First-principles data

compound & method & remark & result \\
\hline
conversion of adsorbed N₂H₄ and adsorbed bromine into adsorbed NH₂NH and adsorbed HBr on N/Ti-terminated TiN(100) & harmonic transition-state theory on r2SCAN+rVV10//rev-vdW-DF2 & the same calculation in rev-vdW-DF2 missed its lab check on barriers; freeing the products takes more than this barrier; a lower minimum lies just before the saddle; only an estimate, as no saddle converged; a reactant or product has no intact minimum & log10 of the forward rate coefficient in s⁻¹ per surface site at 200 °C, for unit coverages of the reactants -1.7; log10 of the forward rate coefficient in s⁻¹ per surface site at 300 °C, for unit coverages of the reactants 1.1; log10 of the forward rate coefficient in s⁻¹ per surface site at 400 °C, for unit coverages of the reactants 3.0 \\
dissociation of adsorbed CH₃CHCHC(CH₃)O into adsorbed CH₃CCHC(CH₃)O and H on Mo(110) & harmonic transition-state theory on r2SCAN+rVV10//rev-vdW-DF2 & the same calculation in rev-vdW-DF2 missed its lab check on barriers & log10 of the rate constant of the forward reaction in s⁻¹ at 200 °C 10.5; log10 of the rate constant of the forward reaction in s⁻¹ at 300 °C 11.0; log10 of the rate constant of the forward reaction in s⁻¹ at 400 °C 11.4; log10 kb (s⁻¹ per site, unit coverages) at 300 °C 2.9; log10 of the reactive uptake coefficient per gas-surface collision at T = 300 °C 0.0 \\
dissociation of adsorbed CH₃CH₂C(C)O into adsorbed CH₃CHC(C)O and H on Ru(10-15) & harmonic transition-state theory on optB88-vdW//rev-vdW-DF2 & the same calculation in rev-vdW-DF2 missed its lab check on barriers & log10 of the rate constant of the forward reaction in s⁻¹ at 200 °C 9.2; log10 of the rate constant of the forward reaction in s⁻¹ at 300 °C 9.8; log10 of the rate constant of the forward reaction in s⁻¹ at 400 °C 10.3; log10 kb (s⁻¹ per site, unit coverages) at 300 °C 6.2 \\
H₂O_ads + O_ads → 2 OH_ads on the (111) surface of rhodium & harmonic transition-state theory on rev-vdW-DF2 & this method missed its lab check on barriers; a lower minimum lies just before the saddle & log10 of the forward rate coefficient in s⁻¹ per surface site at 200 °C, for unit coverages of the reactants 8.8; log10 of the forward rate coefficient in s⁻¹ per surface site at 300 °C, for unit coverages of the reactants 9.2; log10 of the forward rate coefficient in s⁻¹ per surface site at 400 °C, for unit coverages of the reactants 9.6 \\
splitting of CH₂N(CH₂)CHC(CH₂)O* into co-products CH₂NCHC(CH₂)O* and CH₂* on the (111) face of copper & harmonic transition-state theory on RPBE//rev-vdW-DF2 & - & log10 of the rate constant of the forward reaction in s⁻¹ at 200 °C -1.7; log10 of the rate constant of the forward reaction in s⁻¹ at 300 °C 1.1; log10 of the rate constant of the forward reaction in s⁻¹ at 400 °C 3.0; log10 kb (s⁻¹ per site, unit coverages) at 300 °C 4.1 \\
fragmentation of adsorbed SiF₂N(CH₃)₂ into N(CH₃)₂ and SiF₂ adspecies on Si-terminated TaSi₂(10-12) & harmonic transition-state theory on r2SCAN+rVV10//rev-vdW-DF2 & the same calculation in rev-vdW-DF2 missed its lab check on barriers & log10 of the rate constant of the forward reaction in s⁻¹ at 200 °C 4.5; log10 of the rate constant of the forward reaction in s⁻¹ at 300 °C 6.1; log10 of the rate constant of the forward reaction in s⁻¹ at 400 °C 7.2; log10 kb (s⁻¹ per site, unit coverages) at 300 °C 10.5 \\
reaction Ir(cyclo[CH2CHCHCHCHCH])(MeCp)* → Ir(MeCp)* + cyclo[CH2CHCHCHCHCH]* on Ir(211) & harmonic transition-state theory on RPBE//rev-vdW-DF2 & a pose with a barely broken bond is lower; an earlier saddle may be higher & log10 of the rate constant of the forward reaction in s⁻¹ at 200 °C 13.0; log10 of the rate constant of the forward reaction in s⁻¹ at 300 °C 13.1; log10 of the rate constant of the forward reaction in s⁻¹ at 400 °C 13.0 \\
the reaction CH3CH(CH2)O* → CH3CH(CH)O* + H* on Si/Ti-terminated C54-TiSi2(131) (axes a < b < c) & harmonic transition-state theory on r2SCAN+rVV10//rev-vdW-DF2 & the same calculation in rev-vdW-DF2 missed its lab check on barriers & log10 of the rate constant of the forward reaction in s⁻¹ at 200 °C 3.8; log10 of the rate constant of the forward reaction in s⁻¹ at 300 °C 5.4; log10 of the rate constant of the forward reaction in s⁻¹ at 400 °C 6.6; log10 kb (s⁻¹ per site, unit coverages) at 300 °C 8.0 \\
SiH₃Br* dissociation to SiH₃* + Br* over Si-terminated TiSi(210) (lattice constants b < c < a) & harmonic transition-state theory on rev-vdW-DF2 & this method missed its lab check on barriers; it probably has a faster way to split & log10 of the rate constant of the forward reaction in s⁻¹ at 200 °C 12.4; log10 of the rate constant of the forward reaction in s⁻¹ at 300 °C 12.4; log10 of the rate constant of the forward reaction in s⁻¹ at 400 °C 12.4; log10 kb (s⁻¹ per site, unit coverages) at 300 °C 10.6; log10 of the reactive uptake coefficient per gas-surface collision at T = 300 °C 0.0 \\
AlHI₂* dissociation to AlI₂* + H* on the IrAl(110) surface exposing both Al and Ir & harmonic transition-state theory on optB88-vdW//rev-vdW-DF2 & the same calculation in rev-vdW-DF2 missed its lab check on barriers; a bond is so stretched that an adsorbate may be little more than its pieces & log10 of the rate constant of the forward reaction in s⁻¹ at 200 °C 11.4; log10 of the rate constant of the forward reaction in s⁻¹ at 300 °C 11.8; log10 of the rate constant of the forward reaction in s⁻¹ at 400 °C 12.0 \\
CH₂CH(ads) → CH₂C(ads) + H(ads) on Si-terminated RhSi(011) (MnP type, axes b < a < c) & harmonic transition-state theory on rev-vdW-DF2 & this method missed its lab check on barriers & log10 of the rate constant of the forward reaction in s⁻¹ at 200 °C 0.6; log10 of the rate constant of the forward reaction in s⁻¹ at 300 °C 2.7; log10 of the rate constant of the forward reaction in s⁻¹ at 400 °C 4.1; log10 kb (s⁻¹ per site, unit coverages) at 300 °C 7.8 \\
Al(N(CH₃)₂)2Cl* → Al(N(CH₃)₂)Cl* + N(CH₃)₂* on the Al-terminated Al₃Ta(110) surface & harmonic transition-state theory on r2SCAN+rVV10//rev-vdW-DF2 & the same calculation in rev-vdW-DF2 missed its lab check on barriers & log10 of the rate constant of the forward reaction in s⁻¹ at 200 °C 2.4; log10 of the rate constant of the forward reaction in s⁻¹ at 300 °C 4.3; log10 of the rate constant of the forward reaction in s⁻¹ at 400 °C 5.6; log10 kb (s⁻¹ per site, unit coverages) at 300 °C 7.1; log10 of the reactive uptake coefficient per gas-surface collision at T = 300 °C 0.0 \\